Relaxed structures from a DFT study of an extra C atom in amorphous W2C

They can include metastable forms, forms that only their symmetry keeps from distorting, and reference structures, such as a clean host or a free molecule. Many lattices were held, and may come from another functional. Learned potentials proposed many of the starting structures, and made any amorphous part.

A cell of the glass with one added C atom (37 C and 72 W atoms), relaxed in r2SCAN:
109
Lattice="11.0509 -0.2084 0.0398 -0.2085 11.1746 -0.0009 0.0384 0.0001 11.1869" pbc="T T T"
W 0.293 5.308 0.095
C 1.181 1.154 0.356
C 9.726 3.82 0.378
C 5.609 7.209 0.44
W 4.937 9.168 0.397
W 0.155 10.322 0.4
W 6.28 5.292 0.567
W 6.274 0.705 0.835
W 7.536 7.954 0.817
C 6.955 9.938 0.843
W 3.017 0.194 0.938
W 10.608 2.051 1.058
W 4.574 3.055 1.084
W 7.905 2.941 1.232
W 2.933 5.624 1.283
C 3.32 7.726 1.28
W 1.177 7.92 1.432
W 8.958 -0.136 1.485
W 8.807 5.496 1.73
C 10.658 6.438 1.821
C 4.61 10.651 1.894
C 1.591 10.019 2.005
C 4.846 4.918 2.102
W 2.045 2.36 2.17
C 6.171 2.343 2.325
W 9.514 8.29 2.391
W 5.067 6.988 2.474
W 0.845 4.965 2.708
W 3.389 9.211 2.808
W 6.295 9.817 2.886
C 0.051 3.005 2.963
C 9.886 10.181 3.035
W 4.663 1.103 3.125
W 6.6 4.468 3.228
W 7.502 1.473 3.602
W 3.647 4.254 3.687
W 10.517 0.87 3.776
C 8.428 5.445 3.774
W 0.55 9.402 3.813
W 2.129 0.425 3.87
W 7.361 7.309 3.878
W 9.301 3.505 4.002
W 2.383 6.805 4.102
W 10.455 6.403 4.159
W 8.659 9.934 4.734
W 1.25 3.046 4.753
C 5.886 1.521 4.903
C 0.96 5.216 4.927
W 4.704 8.445 4.914
C 6.712 9.107 4.868
C 0.823 7.842 5.137
W 3.92 2.117 5.431
C 9.742 0.349 5.649
W 5.37 5.98 5.645
C 2.031 1.188 5.815
W 6.492 3.313 5.761
C 4.535 4.074 5.755
W 8.249 5.595 5.848
W 5.801 10.847 5.799
C 3.391 6.949 5.883
C 8.843 3.595 5.975
W 2.638 4.906 6.174
W 10.155 7.962 6.333
C 4.031 9.83 6.296
W 0.358 10.927 6.366
W 10.213 2.101 6.532
W 2.255 8.732 6.469
W 10.761 4.837 6.739
W 7.269 8.252 6.731
W 3.435 0.344 7.256
W 8.56 10.962 7.417
W 1.579 2.498 7.462
C 5.574 7.401 7.492
C 0.448 9.254 7.561
C 6.678 10.088 7.764
C 6.289 3.134 7.883
W 4.223 3.417 7.946
W 6.338 1.058 8.02
W 8.339 3.499 7.967
W 3.687 6.736 7.996
W 6.319 5.342 8.059
W 8.951 6.596 8.348
C 9.448 1.645 8.382
W 4.738 9.386 8.352
W 0.669 7.401 8.576
W 1.723 5.026 8.723
C 2.238 1.046 8.921
C 10.623 5.37 8.931
W 9.893 9.33 9.029
W 1.728 10.07 9.091
W 0.124 0.923 9.407
W 10.611 3.261 9.373
W 6.268 7.366 9.601
W 4.235 0.783 9.814
C 8.266 8.126 9.92
W 7.325 10.148 9.927
C 6.401 0.885 10.019
W 6.32 3.075 10.025
C 4.246 2.9 10.14
W 4.216 5.06 10.055
W 8.547 1.491 10.214
W 8.527 4.862 10.245
C 3.52 9.837 10.228
W 2.961 7.779 10.311
W 2.202 2.647 10.412
C 0.914 8.452 10.523
C 9.386 10.8 10.558
C 2.26 4.852 10.707
W 10.02 7.352 10.979

A cell of the glass with one added C atom (37 C and 72 W atoms), relaxed in r2SCAN:
109
Lattice="11.3726 0.0574 -0.1 0.0563 11.128 -0.2936 -0.1021 -0.2895 10.8231" pbc="T T T"
C 6.97 8.09 -0.21
W 9.055 8.682 -0.198
W 11.137 6.944 -0.064
C 9.847 10.573 -0.103
C 1.581 11.031 -0.093
W 0.921 3.066 -0.025
C 0.561 5.018 0.014
W 5.599 1.896 0.124
C 10.209 3.058 0.094
W 2.716 5.605 0.126
W 8.132 3.194 0.15
W 6.254 10.017 0.349
W 5.472 4.731 0.539
W 3.327 9.777 0.494
W 0.271 9.646 0.627
C 3.421 7.566 0.839
C 9.058 6.687 0.896
W 10.228 1.221 1.074
W 3.333 3.144 1.205
W 10.034 4.809 1.169
C 6.622 3.251 1.572
W 7.353 7.785 1.867
C 4.777 10.017 1.919
W 1.62 0.84 2.032
W 1.69 7.731 2.013
W 8.982 10.232 2.013
C 1.348 2.886 2.088
W 7.233 1.27 2.192
W 1.041 4.946 2.227
W 7.596 5.16 2.208
C 5.664 6.402 2.152
W 4.262 0.87 2.549
W 10.195 7.7 2.462
W 3.746 5.566 2.747
C 9.275 1.351 2.835
W 4.427 8.146 2.761
W 6.449 10.158 3.144
W 5.427 3.317 3.305
W 0.3 10.172 3.3
W 11.183 2.464 3.486
C 2.466 10.802 3.458
C 8.423 6.605 3.69
C 0.588 8.008 3.737
W 10.114 5.269 3.814
W 8.575 3.086 3.877
W 2.621 3.264 3.865
C 6.936 4.467 4.004
W 6.206 6.432 4.339
W 8.316 8.628 4.31
C 4.176 1.774 4.411
C 0.644 4.264 4.416
C 3.714 7.049 4.503
W 1.623 6.219 4.588
W 2.382 8.883 4.637
W 9.035 0.226 4.749
W 4.26 10.711 4.78
C 11.035 0.824 4.864
W 6.285 1.273 4.936
W 1.705 1.01 5.182
W 10.776 8.067 5.345
C 8.255 1.991 5.554
W 4.012 5.133 5.668
C 6.838 7.921 5.709
C 9.164 4.44 5.751
C 9.344 9.779 5.827
W 6.862 3.829 5.925
W 8.536 6.44 5.99
W 10.289 2.544 6.128
W 6.778 9.995 6.147
W 4.661 8.055 6.184
W 0.091 10.494 6.222
W 1.64 3.663 6.34
W 11.116 5.436 6.31
W 4.031 2.413 6.416
C 2.066 5.738 6.714
C 4.816 10.106 6.831
W 2.832 10.816 7.01
C 5.984 2.188 7.051
W 1.635 7.806 7.131
W 7.827 1.386 7.416
C 11.173 8.824 7.42
W 6.222 5.894 7.467
C 4.556 4.408 7.647
C 11.02 3.564 7.844
W 8.992 4.418 7.928
W 9.499 10.135 7.938
C 8.198 6.482 8.132
C 7.355 10.58 8.071
W 1.181 1.799 8.201
W 3.528 6.208 8.19
C 11.065 0.306 8.336
C 3.325 1.511 8.255
W 10.148 7.28 8.292
C 5.241 7.534 8.26
W 5.311 0.667 8.447
W 7.23 8.376 8.594
W 6.275 3.543 8.805
W 1.009 5.035 8.77
W 4.144 9.212 8.769
W 1.103 9.948 8.815
C 8.141 2.766 8.926
W 9.993 1.907 9.059
W 3.511 3.395 9.185
W 1.938 7.618 9.9
W 7.635 5.813 10.13
C 4.692 10.791 10.061
W 7.897 0.037 10.305
W 2.893 0.78 10.25
W 4.911 7.096 10.394

A cell of the glass after its guest was taken out (36 C and 72 W atoms), relaxed in r2SCAN:
108
Lattice="11.3726 0.0574 -0.1 0.0563 11.128 -0.2936 -0.1021 -0.2895 10.8231" pbc="T T T"
C 7.002 8.067 -0.216
W 9.086 8.724 -0.193
W 11.139 6.874 -0.053
C 9.862 10.671 -0.113
C 1.569 11.058 -0.081
W 0.913 2.955 -0.023
C 0.454 4.895 -0.005
W 5.6 1.898 0.125
W 2.669 5.58 0.11
W 8.071 3.192 0.184
W 6.249 9.974 0.35
W 3.318 9.764 0.493
W 5.446 4.733 0.569
W 0.253 9.698 0.657
C 3.397 7.543 0.841
C 9.087 6.632 0.896
W 10.091 1.451 0.979
W 9.995 4.592 1.098
W 3.331 3.143 1.196
C 6.575 3.243 1.607
W 7.394 7.792 1.867
C 4.768 10.023 1.922
W 1.651 7.731 1.986
W 9.004 10.265 1.996
W 1.641 0.825 2.059
C 1.394 2.866 2.096
C 5.671 6.397 2.133
W 7.206 1.259 2.22
W 1.007 4.905 2.197
W 7.588 5.157 2.21
W 10.192 7.644 2.438
W 4.268 0.877 2.557
W 3.705 5.572 2.724
W 4.437 8.136 2.739
C 9.262 1.333 2.839
W 6.443 10.152 3.143
W 5.41 3.333 3.347
W 0.296 10.14 3.329
W 11.161 2.483 3.389
C 2.459 10.795 3.471
C 8.438 6.612 3.68
C 0.588 7.99 3.739
W 10.106 5.245 3.793
W 8.562 3.083 3.859
W 2.619 3.264 3.872
C 6.939 4.475 4.006
W 6.208 6.444 4.323
W 8.336 8.641 4.3
C 4.174 1.762 4.428
C 0.63 4.252 4.412
C 3.721 7.052 4.499
W 1.629 6.207 4.575
W 2.396 8.871 4.636
W 9.043 0.231 4.752
C 11.044 0.851 4.829
W 4.267 10.708 4.791
W 6.297 1.28 4.979
W 1.704 1.021 5.175
W 10.783 8.086 5.348
C 8.27 1.991 5.572
C 9.165 4.448 5.739
W 4.018 5.144 5.667
C 6.835 7.93 5.681
C 9.344 9.796 5.846
W 6.894 3.834 5.924
W 8.543 6.452 5.971
W 10.316 2.537 6.086
W 4.677 8.047 6.191
W 6.798 10.001 6.157
W 0.074 10.521 6.22
W 1.656 3.683 6.345
W 11.111 5.439 6.296
W 4.048 2.411 6.422
C 2.065 5.755 6.71
C 4.83 10.098 6.846
W 2.828 10.782 7.013
C 6.012 2.212 7.075
W 1.623 7.82 7.134
C 11.172 8.848 7.425
W 7.865 1.422 7.461
W 6.231 5.896 7.465
C 4.551 4.411 7.648
C 11.042 3.546 7.807
W 9.037 4.43 7.918
W 9.509 10.15 7.981
C 8.212 6.492 8.119
C 7.367 10.607 8.078
C 3.336 1.495 8.245
W 1.203 1.789 8.182
W 3.517 6.204 8.201
C 11.028 0.372 8.322
W 10.166 7.284 8.31
C 5.244 7.521 8.278
W 5.32 0.669 8.44
W 7.242 8.375 8.6
W 6.288 3.573 8.808
W 1.008 5.025 8.767
W 4.147 9.197 8.784
W 1.083 9.959 8.825
C 8.182 2.823 8.97
W 10.056 2.008 9.136
W 3.516 3.394 9.191
W 1.901 7.612 9.899
W 7.698 5.827 10.133
C 4.701 10.782 10.055
W 2.904 0.769 10.239
W 7.853 0.013 10.327
W 4.913 7.077 10.412

A cell of the glass after its guest was taken out (36 C and 72 W atoms), relaxed in r2SCAN:
108
Lattice="11.3726 0.0574 -0.1 0.0563 11.128 -0.2936 -0.1021 -0.2895 10.8231" pbc="T T T"
C 7.014 8.052 -0.226
W 9.087 8.7 -0.182
C 9.883 10.665 -0.209
W 11.157 6.886 -0.052
C 1.596 11.037 -0.063
W 0.958 2.969 -0.034
C 0.466 4.908 -0.007
W 5.585 1.898 0.138
W 2.682 5.585 0.121
W 8.054 3.19 0.211
W 6.267 9.961 0.357
W 3.338 9.764 0.522
W 5.441 4.73 0.558
W 0.244 9.709 0.672
C 9.094 6.619 0.895
C 3.402 7.548 0.854
W 10.129 1.425 0.976
W 9.997 4.6 1.091
W 3.337 3.129 1.207
C 6.544 3.241 1.624
W 7.378 7.767 1.88
C 4.788 10.021 1.934
W 1.651 7.728 1.986
W 9.015 10.261 1.981
W 1.658 0.832 2.054
C 1.377 2.865 2.102
W 7.228 1.276 2.231
W 1.009 4.899 2.191
W 7.585 5.133 2.224
C 5.674 6.379 2.151
W 10.184 7.646 2.44
W 4.279 0.874 2.575
W 3.708 5.568 2.715
C 9.284 1.373 2.811
W 4.453 8.127 2.755
W 6.461 10.166 3.136
W 0.32 10.105 3.329
W 11.176 2.489 3.429
W 5.403 3.329 3.374
C 2.475 10.757 3.444
C 8.438 6.608 3.677
C 0.584 7.967 3.748
W 10.101 5.242 3.808
W 8.595 3.07 3.928
W 2.619 3.26 3.883
C 6.957 4.452 4.018
W 6.195 6.426 4.343
W 8.312 8.626 4.303
C 0.631 4.259 4.414
C 4.165 1.742 4.458
C 3.723 7.039 4.5
W 1.632 6.2 4.568
W 2.407 8.856 4.632
W 9.028 0.192 4.681
C 11.073 0.804 4.76
W 4.282 10.703 4.795
W 6.326 1.269 4.999
W 1.744 0.995 5.144
W 10.778 8.093 5.361
C 8.311 1.937 5.62
C 9.14 4.452 5.725
W 4.013 5.133 5.677
C 6.816 7.931 5.68
C 9.329 9.817 5.819
W 6.914 3.834 5.942
W 8.53 6.454 5.971
W 10.376 2.38 6.164
W 4.668 8.061 6.196
W 6.819 10.012 6.153
W 0.035 10.56 6.224
W 11.114 5.44 6.288
W 4.069 2.425 6.434
W 1.634 3.641 6.356
C 2.05 5.733 6.715
C 4.842 10.116 6.849
W 2.816 10.721 7.022
C 6.036 2.195 7.086
W 1.591 7.813 7.121
C 11.164 8.89 7.424
W 7.889 1.434 7.524
W 6.234 5.903 7.476
C 4.547 4.422 7.657
C 10.537 0.812 7.772
C 11.09 3.629 7.762
W 9.035 4.418 7.879
W 1.171 1.763 8.133
C 8.214 6.468 8.121
W 9.524 10.098 8.109
C 7.385 10.617 8.089
C 3.312 1.47 8.225
W 3.515 6.216 8.195
W 10.139 7.303 8.289
C 5.252 7.535 8.274
W 5.301 0.677 8.451
W 7.286 8.389 8.587
W 6.267 3.553 8.815
W 1.036 5.057 8.774
W 4.162 9.206 8.808
W 1.077 9.896 8.874
C 8.189 2.866 9.004
W 10.099 2.155 9.235
W 3.494 3.38 9.196
W 1.906 7.642 9.895
W 7.688 5.811 10.138
C 4.71 10.785 10.073
W 2.89 0.754 10.21
W 7.848 0.016 10.353
W 4.913 7.08 10.411

A cell of the glass with one added C atom (37 C and 72 W atoms), relaxed in r2SCAN:
109
Lattice="10.9938 0.3167 0.0401 0.3125 11.2104 0.1088 0.0412 0.1099 11.1467" pbc="T T T"
C 1.765 2.675 0.136
C 5.316 8.782 0.338
W 10.368 5.192 0.519
W 4.289 6.849 0.627
C 8.662 10.715 0.559
W 10.544 9.662 0.663
C 9.488 3.185 0.771
W 1.235 0.27 0.91
W 8.33 6.998 0.941
W 6.586 0.524 1.04
W 3.616 2.007 1.026
C 5.583 2.542 1.03
W 2.356 4.678 1.031
C 1.574 9.399 1.241
W 9.562 1.128 1.289
W 7.466 3.149 1.346
C 6.29 6.153 1.297
W 1.68 7.275 1.376
W 3.648 9.583 1.665
W 5.036 4.424 1.756
C 4.911 11.326 1.897
W 0.966 2.608 2.136
W 8.291 9.651 2.3
W 5.971 8.008 2.418
C 9.511 5.746 2.479
C 3.611 7.735 2.493
C 7.956 7.668 2.93
W 10.185 7.769 2.934
W 9.501 3.699 2.986
W 0.657 5.158 3.034
W 5.444 1.948 3.124
W 7.296 5.428 3.092
W 2.875 0.477 3.181
W 1.114 9.535 3.265
W 7.979 1.096 3.421
W 3.342 6.081 3.557
W 10.811 1.095 3.715
W 5.908 10.546 3.696
C 7.241 3.117 3.769
W 3.193 3.293 3.842
C 5.083 4.943 3.836
C 1.604 1.831 4.172
C 8.041 10.31 4.224
W 3.554 8.819 4.372
C 5.71 8.546 4.48
C 1.884 4.956 4.637
W 7.902 8.284 4.873
W 1.057 7.117 5.009
C 9.239 0.837 5.097
W 0.565 3.307 5.128
W 9.541 5.809 5.107
C 9.952 7.854 5.086
W 10.294 9.886 5.133
C 7.546 6.029 5.162
W 5.582 6.528 5.267
W 8.745 2.883 5.353
W 5.768 3.554 5.352
C 1.715 9.055 5.496
W 4.328 0.925 5.599
W 1.918 11.108 5.583
C 3.669 2.916 5.926
W 7.715 11.264 6.082
W 2.879 4.836 6.388
W 5.432 9.409 6.423
C 6.027 1.515 6.643
W 3.144 7.58 6.753
W 10.038 0.86 6.98
W 7.61 5.037 7.119
C 9.563 5.731 7.14
C 7.471 9.455 7.051
C 1.177 4.082 7.232
C 5.173 7.552 7.238
W 1.932 2.064 7.281
W 0.479 6.174 7.457
W 0.908 9.047 7.498
C 1.432 11.258 7.57
W 7.567 2.394 7.725
W 10.228 3.727 7.662
W 4.675 2.799 7.796
W 5.107 5.588 7.899
W 3.546 10.75 8.106
W 7.042 7.816 8.187
C 10.304 8.138 8.236
W 9.172 9.864 8.197
C 2.886 8.695 8.494
W 6.488 10.934 8.566
C 9.566 2.068 8.742
C 6.389 3.948 8.787
C 4.577 0.924 8.951
W 9.205 6.33 9.137
W 1.459 4.246 9.356
W 4.832 8.464 9.39
W 2.489 6.739 9.509
W 0.669 11.164 9.459
W 2.826 1.804 9.655
C 10.295 4.587 9.671
W 8.559 0.574 9.781
C 4.591 6.321 9.788
W 8.373 3.725 9.983
W 5.908 2.13 10.111
C 7.652 7.41 10.142
W 4.042 4.331 10.185
W 10.977 7.874 10.195
W 2.252 9.428 10.348
W 10.886 2.651 10.438
W 6.594 5.576 10.391
W 7.332 9.425 10.718
W 4.813 10.896 10.804
C 1.133 5.961 10.927
